First-principles data

Crystal & Space group & Functional & Remark & E_f [eV per atom] \\
\hline
Mo3TaW2 & P4mm & LDA & - & -0.08 \\
Zn2V6C & I4/mmm & HSE & - & -0.19 \\
Pd7InAu4 & P-43m & GGA-PBEsol & - & 0.26 \\
YLa2Ag & P4/mmm & OFR2 & - & 0.00 \\
KLiZnSe2 & I-4m2 & r²SCAN & - & -1.25 \\
B2Al2NAs3 & C2 & r²SCAN & - & -0.28 \\
Ag2SrBaP2 & P-3m1 & r²SCAN & - & -0.89 \\
InB3As2Sb2 & R3m & LAK & doubtful: it includes the strain energy of another functional's geometry & 0.25 \\
InCuAgY & F-43m & PET-MAD-S 1.6 (machine-learned potential) & - & -0.36 \\
SnZnSSe & R-3m & GGA-PBEsol & - & -0.43 \\
TiCo7 & Fm-3m & r²SCAN & doubtful & -0.08 \\
PtTa3Hf2 & R-3m & HSE & - & -0.40 \\